Simulation summary

binary-encounter-Bethe (BEB) theory on G0W0 levels//ωB97X-D3(BJ) predicts that gaseous SiH3(SiMe3) (name: (trimethylsilyl)silane) (remark: not checked against measurements) has a total electron-impact ionization cross section at 70 eV of 18.0 Å², a total electron-impact ionization cross section at 100 eV of 17.0 Å², a total electron-impact ionization cross section at 200 eV of 12.8 Å², a total electron-impact ionization cross section at 500 eV of 7.26 Å² and a total electron-impact ionization cross section at 1000 eV of 4.33 Å².
r²SCAN on HSE06 geometries gives the Sc_Hf–Al_Hf center in hafnium dioxide in Pca2₁, No. 29 (charge -1, spin 1/2, about C1 symmetry, nucleus: Hf with 7 O at 2.03 to 2.29 Å, 2.29 Å from the atom with the most spin) (remark: this charge is never the stable one; the electron may be partly the host's own) a N↑ − N↓ in the atom's Voronoi cell of -0.007 electrons.
r²SCAN predicts that a Zn atom (bonded to 3 O; to 4 O without the defect; 2.50 Å from the defect) at interstitial H (charge -1; as a hydroxyl; nearest metals Zn at 2.2 Å, Zn at 2.3 Å, Zn at 2.3 Å, Zn at 2.4 Å and Zn at 2.5 Å) in amorphous Ga-Zn oxide (Ga:Zn = 1:5) (remark: such values missed their lab check; a learned potential made the glass; it may ionize in a larger cell; metals trap two of the electrons, and in HSE06 such forms are almost never as stable as charge +1) has a ⁶⁷Zn quadrupole coupling constant (C_Q) of -18.0 MHz and an EFG asymmetry parameter η of 0.44.
PBEsol predicts that Ag hopping between interstitial positions in disilicon dinitride oxide in Cmc2₁, No. 36 (path: the lowest for long-range travel along one line, charge +1) (remark: not checked against measurements) has a lowest principal component of the activation elastic dipole tensor, transition state minus the orientation average of the ground state (positive if the crystal expands) of 1.9 eV, a ΔP2 (ΔP1 ≤ ΔP2 ≤ ΔP3), principal values of the saddle-point elastic dipole minus the orientation-averaged ground-state dipole, positive = expansive of 2.5 eV and a max. principal value of the migration dipole tensor, transition state minus orientational average of the ground state (> 0 for expansion) of 9.3 eV.
r²SCAN predicts that an O atom (bonded to 1 In, 1 Ga and 1 Zn at 1.87 to 2.06 Å) in amorphous In-Ga-Zn oxide (In:Ga:Zn = 2:1:3) (defect-free, quenched sample 4) (remark: such values missed their lab check; a learned potential made the glass) has a nuclear quadrupole coupling constant C_Q of ¹⁷O of 6.15 MHz and an EFG asymmetry parameter η of 0.37.
r²SCAN+rVV10 gives the reaction Si-O + CH3OH → Si-OCH3 + H-O of one molecule with one Si-O bond in glassy phosphosilicate network of composition Si₃₂P₄O₇₄ with 0.125 P atoms per Si (at one 1.62 Å bond picked as typical, with the attacked Si bonded to 4 O, and the leaving O to 2 Si at an angle of 131° to the bond) (remark: the glass is a bond-switching model) a calculated Γ-point band gap of the cell before the molecule is introduced of 5.77 eV, a calculated band gap Eg of the simulation cell (Γ point, pre-reactive complex) of 4.98 eV, a calculated gamma-point energy gap of the simulation cell at the TS geometry of 5.30 eV and a calculated supercell band gap at Γ in the product state of 5.70 eV.
transition-state theory on PBEsol predicts that a single Hf adatom on a MoS₂ monolayer (remark: the same calculation in r2SCAN+rVV10 missed its lab check on barriers; the adatom is metastable, as it's lower once it enters or rearranges the surface; assumes that the spin changes freely along the path; the prefactor is assumed, and may be tenfold off) has a hop frequency per pathway in the easiest direction at 25 °C of 320 s⁻¹, a hop frequency per pathway in the easiest direction at 100 °C of 46000 s⁻¹, a hop frequency per pathway in the easiest direction at 250 °C of 1.5e+07 s⁻¹ and a hop frequency per pathway in the easiest direction at 400 °C of 3.9e+08 s⁻¹.
r²SCAN+rVV10 predicts that one NO molecule in amorphous SiO2 with one OH group to six Si (modelled as Si36O75H6) (at one cell's bottleneck, in a ring of 6 Si and 6 O atoms, centred 1.96 Å from the nearest atom of the undisturbed glass, closest contact N to O 2.40 Å) (remark: the glass is a bond-switching model; the search can miss sites where the gas takes an electron or reacts) has a jump length across the barrier of 5.6 Å, a Δr_max of the glass atoms (initial to final state of the jump) of 0.3 Å, an ETS − E(shallower site) for that single hop at coarser settings of 0.96 eV and an activation energy for that single hop out of the deeper well (coarser computational settings) of 1.32 eV.
r²SCAN+rVV10 predicts that the etch step Cl(g) → Cl (on the site's own Si), with the surface's Si-Si parted (the first reaction of Cl• near the Si-Si dimer bond of (*Si)2(*SiF)SiF) on F-terminated Si(100)-(2×1), one F per dimer atom (1.18 nm² cell) (remark: not checked against measurements; the path was followed in a higher electronic state; without the halogen atom's spin-orbit coupling) has a reaction energy ΔEr from the isolated reactants to the product of -1.92 eV.
DD-r²SCAN gives Be on Si's site next to Ti on Si's site in 4H-SiC in P63mc (in its lowest form at each charge) (remark: the spin is unsure; not checked against measurements) an acceptor ionization energy (0/-1) of 0.60 eV, a pressure coefficient of the energy separation from the VBM up to the (0/-1) level of 4 meV/GPa and a pressure dependence of the (0/-1) level depth below EC, d(EC − ET)/dP of -1 meV/GPa.
PBEsol on HSE06 geometries predicts that the Cᵢ–S_C center in carbon in Fd3̄m, No. 227 (charge +1, spin 1/2, about C1 symmetry, nucleus: C with 4 C at 1.51 to 1.56 Å, 2.26 Å from the atom with the most spin) has a carbon-13 contact hyperfine coupling of 35.9 MHz, a dipolar part of the ¹³C hyperfine interaction, (A∥ − A_iso)/2 of 3.51 MHz and a N↑ − N↓ in the atom's Voronoi cell of 0.032 electrons.
r²SCAN predicts that the V_N–B_Al center in 2H-aluminum nitride (charge 0, Cs symmetry, atom: the defect's B, with 3 N as neighbours) has a largest principal self-force constant with all other atoms frozen of 15.9 eV/Å², a self-force constant along the middle principal axis with the rest of the lattice frozen of 13.8 eV/Å² and an on-site IFC (softest axis, other atoms fixed) of 11.3 eV/Å².